DFT results

## hexagonal barium nickelate (P63mc), uniaxial strain ∥ [11-20]: +3%
PBEsol results
strain energy: 4.576 meV/atom
uniaxial stress (+ tensile, − compressive): 3.652 GPa

## TiO2-II (Pbcn), -1% biaxial strain in the (001) plane
Buckingham (force field) results
strain energy: 2.570 meV/atom
⟨σ∥⟩ (tension positive): -4.204 GPa

## cubic MgZrIrIn (F-43m), +3% biaxial strain parallel to (001)
LAK results
strain energy: 13.03 meV/atom
⟨σ∥⟩ (tension positive): 3.792 GPa

## GeSiO4 (Cmmm), -1% biaxial strain in the (001) plane
PET-MAD-S 1.6 (machine-learned potential) results
strain energy: 2.495 meV/atom
⟨σ∥⟩ (tension positive): -4.794 GPa

## trigonal Cd3Se2Te (P3m1), -1.5% biaxial strain parallel to (0001)
bond-order (force field) results
strain energy: 3.403 meV/atom
⟨σ∥⟩ (tension positive): -1.258 GPa

## trigonal In2Ga2As3Sb (P3m1), uniaxial strain ∥ [1-100]: +1.6%
r2SCAN+D3(BJ)+SOC results
strain energy: 1.758 meV/atom
uniaxial stress (+ tensile, − compressive): 1.274 GPa

## trigonal MgCdZnO3 (P3m1), -0.5% biaxial strain parallel to (0001)
PBEsol+U results
strain energy: 0.671 meV/atom
⟨σ∥⟩ (tension positive): -0.934 GPa

## orthorhombic Hg2Zn3S2Te3 (Imm2), +2% strain along [100], no Poisson relaxation
PBEsol results
strain energy: 2.811 meV/atom
uniaxial stress (+ tensile, − compressive): 1.667 GPa

## wurtzite ZnSe (P63mc), +0.5% uniaxial strain along [11-20]
r2SCAN results
strain energy: 0.141 meV/atom
uniaxial stress (+ tensile, − compressive): 0.397 GPa

## B2 PdAl (Pm-3m), +2.4% biaxial strain parallel to (001)
r2SCAN results
remark: doubtful: the k-mesh, or the interpolation on it, may be too coarse
strain energy: 5.779 meV/atom
⟨σ∥⟩ (tension positive): 3.761 GPa

## β-beryllium oxide, uniaxial strain ∥ [100]: +3%
LDA results
strain energy: 5.239 meV/atom
uniaxial stress (+ tensile, − compressive): 8.418 GPa

## tetragonal Cd3SnSe4 (I-42m), uniaxial strain ∥ [100]: -2%
MACE-MPA-0 (machine-learned potential) results
strain energy: 0.487 meV/atom
uniaxial stress (+ tensile, − compressive): -0.228 GPa

## monoclinic InAl3P2Sb2 (Cm), +2% biaxial strain in (001), no Poisson relaxation
PBEsol results
strain energy: 9.087 meV/atom
⟨σ∥⟩ (tension positive): 2.729 GPa

## tetragonal SnSi3 (P-4m2), uniaxial strain ∥ [100]: +1.5%
r2SCAN results
strain energy: 2.201 meV/atom
uniaxial stress (+ tensile, − compressive): 1.989 GPa

## chalcopyrite CuGaS2 (I-42d), -3% uniaxial strain along [110], other dimensions held
LDA results
strain energy: 8.402 meV/atom
uniaxial stress (+ tensile, − compressive): -5.034 GPa

## gamma-tellurium dioxide, shear strain of +4.5% between the [010] and [001] directions
PET-OMat-S (machine-learned potential) results
strain energy: 3.963 meV/atom
shearing stress (τ): 1.637 GPa

## hexagonal MgMoN2 (P63/mmc), uniaxial strain ∥ [0001]: -1%
TM results
strain energy: 1.635 meV/atom
uniaxial stress (+ tensile, − compressive): -5.166 GPa

## Mg3CdTe4 (P-43m), -0.5% uniaxial strain along [111]
PBEsol results
strain energy: 0.122 meV/atom
uniaxial stress (+ tensile, − compressive): -0.219 GPa

## trigonal HfRuI6 (P-31m), -0.75% biaxial strain parallel to (0001)
rVV10 results
strain energy: 0.414 meV/atom
⟨σ∥⟩ (tension positive): -0.251 GPa

## 1T-tin diselenide (P-3m1), uniaxial strain ∥ [11-20]: +3%
LDA results
strain energy: 6.050 meV/atom
uniaxial stress (+ tensile, − compressive): 2.539 GPa

## orthorhombic InAlPAs (Pmm2), +3% biaxial strain parallel to (001)
rSCAN results
strain energy: 13.39 meV/atom
⟨σ∥⟩ (tension positive): 2.889 GPa

## tetragonal Al2GeSe (I-42d), +2% biaxial strain parallel to (001)
LDA results
strain energy: 5.057 meV/atom
⟨σ∥⟩ (tension positive): 1.740 GPa

## stannite Cu2HgGeS4 (I-42m), +3.38% shear strain between [001] and [110]
r2SCAN+SOC results
strain energy: 2.783 meV/atom
shearing stress (τ): 1.330 GPa

## MnP-type platinum silicide, +3% biaxial strain parallel to (100)
SevenNet-l3i5 (machine-learned potential) results
strain energy: 15.94 meV/atom
⟨σ∥⟩ (tension positive): 5.303 GPa

## high-temperature tetragonal niobium oxyphosphate, +0.8% biaxial strain parallel to (100)
SevenNet-0+D3(BJ) (machine-learned potential) results
strain energy: 1.103 meV/atom
⟨σ∥⟩ (tension positive): 1.746 GPa

## trigonal In2AlN3 (P3m1), -2% biaxial strain parallel to (0001)
PBEsol results
strain energy: 10.91 meV/atom
⟨σ∥⟩ (tension positive): -6.422 GPa

## tetragonal GaAl2N3 (I4/mmm), -0.8% biaxial strain parallel to (001)
PET-OMAD-S (machine-learned potential) results
strain energy: 1.550 meV/atom
⟨σ∥⟩ (tension positive): -3.682 GPa

## D03 triiron silicide, -2.4% strain along [001], no Poisson relaxation
HISS results
remark: doubtful
strain energy: -77.61 meV/atom
uniaxial stress (+ tensile, − compressive): 1.670 GPa

## orthorhombic hafnium oxide (Pca21), +2% biaxial strain in (100), no Poisson relaxation
PBEsol results
strain energy: 14.34 meV/atom
⟨σ∥⟩ (tension positive): 10.14 GPa

## chalcopyrite copper aluminum ditelluride, +3% biaxial strain parallel to (100)
r2SCAN+D3(BJ)-ATM results
strain energy: 10.83 meV/atom
⟨σ∥⟩ (tension positive): 2.079 GPa

## trigonal SrLaAg2Ga2 (P-3m1), uniaxial strain ∥ [11-20]: +2.4%
PBEsol results
remark: doubtful
strain energy: 2.557 meV/atom

## orthorhombic perovskite lanthanum gallate, shear strain of +1.5% between the [001] and [010] directions
r2SCAN results
strain energy: 0.867 meV/atom
shearing stress (τ): 1.567 GPa